{"compound": "InMe2(OiPr) adsorbed on bare Cu(111)", "system": "coverage 0.67 per nm², intact", "method": "rev-vdW-DF2", "remark": "the same calculation in r2SCAN+rVV10 missed its lab check; counts from the monomer, though the vapour can be largely dimers; at best metastable, as a reacted form is lower in r2SCAN+rVV10", "E_ads (negative for stable adsorption) [eV]": -1.75}
{"compound": "atomic H on F/Si(100)-(2×1) with a single F bonded to every dimer atom", "system": "coverage 0.85 per nm²", "method": "ωB97M-V//r2SCAN+rVV10", "remark": "not checked against measurements; a bond of the surface opens", "E_ads (negative for stable adsorption) [eV]": -1.41, "adsorption energy with respect to 1/2 H2(g) [eV]": 0.95}
{"compound": "1,2,4-triazole adsorbed on bare Cu2O(111)", "system": "coverage 0.81 per nm², intact", "method": "rev-vdW-DF2//r2SCAN+rVV10", "E_ads (negative for stable adsorption) [eV]": -1.79}
{"compound": "MgCp2 adsorbed on amorphous SiO2 with 4.1 OH per nm²", "system": "coverage 0.69 per nm², intact", "method": "HSE06-D3//r2SCAN+rVV10", "remark": "the same calculation in r2SCAN+rVV10 missed its lab check; partly dissociated, with a bond stretched by over 18%; one small patch, and a learned potential made the glass; the surface is metastable, as it has a lower form", "E_ads (negative for stable adsorption) [eV]": -0.98}
{"compound": "CH2NH adsorbate on Mo(110)", "method": "RPBE//rev-vdW-DF2", "remark": "the same calculation in rev-vdW-DF2 missed its lab check", "adsorption energy (negative values indicate binding) [eV]": -1.77, "formation energy taking CH4(g), NH3(g) and H2(g) as reference states [eV]": 0.69}
{"compound": "CH2NH adsorbed on the (10-12) facet of NbSi2 with Si as the terminating layer", "method": "rev-vdW-DF2", "remark": "this method missed its lab check", "adsorption energy (negative values indicate binding) [eV]": -1.92, "formation energy taking CH4(g), NH3(g) and H2(g) as reference states [eV]": 0.49}
{"compound": "C2H4 adsorbed on Rh(111) precovered with 4.0 CH per nm²", "system": "1.01 nm² cell", "method": "r2SCAN+rVV10//rev-vdW-DF2", "remark": "the same calculation in rev-vdW-DF2 missed its lab check on clean surfaces; the slab's lower magnetic state isn't used", "adsorption energy (negative values indicate binding) [eV]": -1.29, "shift in adsorption energy vs. the clean surface (positive if weaker) [eV]": 0.21}
{"compound": "Ru(acac)3 adsorbed on hydroxylated monoclinic ZrO2(-111), with 4.5 bridging OH per nm²", "system": "coverage 0.56 per nm², intact", "method": "rev-vdW-DF2//r2SCAN+rVV10", "remark": "not checked against measurements; partly dissociated, with a bond stretched by over 18%; a bond of the surface opens", "E_ads (negative for stable adsorption) [eV]": -1.51}
{"compound": "CO on the clean Ta-terminated (0001) surface of θ-TaN", "system": "coverage 1.12 per nm², intact", "method": "r2SCAN+rVV10", "remark": "this method missed its lab check; a lower site may have been missed; the surface is metastable, as it has a lower form", "E_ads (negative for stable adsorption) [eV]": -3.28}
{"compound": "SiCl4 on wurtzite ZnO(0001) hydroxylated with 5.6 bridging OH per square nanometre", "system": "coverage 0.92 per nm², intact", "method": "rev-vdW-DF2//r2SCAN+rVV10", "remark": "not checked against measurements; the slab has an unscreened polarization field; at best metastable, as a reacted form is lower in r2SCAN+rVV10; a bond of the surface opens", "E_ads (negative for stable adsorption) [eV]": -1.57}
{"compound": "Si2H6 on TiN(111) with θ(O) = 1 ML in the next N lattice positions and θ(H) = 1/3 ML on top of the O", "system": "coverage 1.08 per nm², intact", "method": "vdW-DF2", "remark": "not checked against measurements; an idealized termination", "E_ads (negative for stable adsorption) [eV]": -0.43}
{"compound": "SiH3(NiPr2) adsorbed on amorphous HfO2 with 6.7 OH per nm²", "system": "coverage 0.84 per nm², intact", "method": "HSE06-D3//r2SCAN+rVV10", "remark": "not checked against measurements; one small patch, and a learned potential made the glass", "E_ads (negative for stable adsorption) [eV]": -1.21}
{"compound": "Al3Sc(111) slab, Al/Sc-terminated, with adsorbed atomic Cl", "method": "optB88-vdW//rev-vdW-DF2", "remark": "the same calculation in rev-vdW-DF2 missed its lab check", "adsorption energy (negative values indicate binding) [eV]": -4.02, "ΔE_f [HCl(g)/H2(g) reference] [eV]": -1.81}
{"compound": "fluorinated α-Al2O3(0001) (15.3 bridging F/nm²) with adsorbed CF2", "system": "coverage 0.73 per nm², intact", "method": "HSE06-D3//r2SCAN+rVV10", "remark": "not checked against measurements", "E_ads (negative for stable adsorption) [eV]": -0.14}
{"compound": "CH3Cl adspecies on the Si termination of tetragonal MoSi2(112)", "method": "RPBE//rev-vdW-DF2", "remark": "the same calculation in rev-vdW-DF2 missed its lab check", "adsorption energy (negative values indicate binding) [eV]": 0.07, "formation energy taking CH4(g), HCl(g) and H2(g) as reference states [eV]": 1.00}
{"compound": "adsorbed ZrCl4 on an isolated S-deficient MoS2 monolayer, one out of every 16 upper-face S atoms being absent", "system": "coverage 0.72 per nm², intact", "method": "HSE06-D3//r2SCAN+rVV10", "remark": "not checked against measurements", "E_ads (negative for stable adsorption) [eV]": -0.89}
{"compound": "C2H2 adsorbed on (111)-oriented NiSi with Ni/Si termination after predeposition of 13.0 Si atoms/nm²", "system": "1.16 nm² cell", "method": "r2SCAN+rVV10//rev-vdW-DF2", "remark": "the same calculation in rev-vdW-DF2 missed its lab check on clean surfaces", "adsorption energy (negative values indicate binding) [eV]": -2.83, "shift in adsorption energy vs. the clean surface (positive if weaker) [eV]": 0.35}
{"compound": "SiHCl3 on AlN(0001) with 75% of top Al sites capped by NH2 and 25% by NH3", "system": "coverage 1.00 per nm², intact", "method": "RPBE-D3//r2SCAN+rVV10", "remark": "not checked against measurements; the slab has an unscreened polarization field", "E_ads (negative for stable adsorption) [eV]": -0.37}
{"compound": "adsorbate cyclo[C(CH2CH3)CH2CH2CH2CH] on an IrAl(110) slab with Al and Ir both in the terminating layer", "method": "r2SCAN+rVV10//rev-vdW-DF2", "remark": "the same calculation in rev-vdW-DF2 missed its lab check", "adsorption energy (negative values indicate binding) [eV]": -1.48, "ΔE_f [CH4(g)/H2(g) reference] [eV]": 5.18}
{"compound": "AlMeCl2 adsorbed on bare Ge(100), with buckled dimers (p(2×2))", "system": "coverage 0.78 per nm², intact", "method": "HSE06-D3//r2SCAN+rVV10", "remark": "the same calculation in r2SCAN+rVV10 missed its lab check; counts from the monomer, though the vapour can be largely dimers", "E_ads (negative for stable adsorption) [eV]": -1.79}
{"compound": "BCl3 adsorbed on the clean In0.5Ga0.5As(110) surface", "system": "coverage 0.69 per nm², intact", "method": "HSE06-D3//r2SCAN+rVV10", "remark": "the same calculation in r2SCAN+rVV10 missed its lab check; the alloy is an ordered stand-in", "E_ads (negative for stable adsorption) [eV]": -1.42}
{"compound": "TaCl5 adsorbed on hydroxylated bixbyite Y2O3(111) with 3.1 × 10¹⁴ bridging OH per cm²", "system": "coverage 0.52 per nm², intact", "method": "HSE06-D3//r2SCAN+rVV10", "remark": "not checked against measurements; at best metastable, as a reacted form is lower in r2SCAN+rVV10; a bond of the surface opens", "E_ads (negative for stable adsorption) [eV]": -4.52}
{"compound": "O2(ads) on HfN(100) with Hf/N termination", "method": "RPBE//rev-vdW-DF2", "remark": "the same calculation in rev-vdW-DF2 missed its lab check; the program warned about an electronic state", "adsorption energy (negative values indicate binding) [eV]": -3.60, "ΔE_f [H2O(g)/H2(g) reference] [eV]": 1.12}
{"compound": "SiH2(NEt2)2 adsorbed on hydroxylated hexagonal La2O3(0001), with 10.0 OH per nm²", "system": "coverage 0.83 per nm², intact", "method": "rev-vdW-DF2//r2SCAN+rVV10", "remark": "not checked against measurements; one of several forms of this termination; the surface is metastable, as it has a lower form; a bond of the surface opens", "E_ads (negative for stable adsorption) [eV]": -1.11}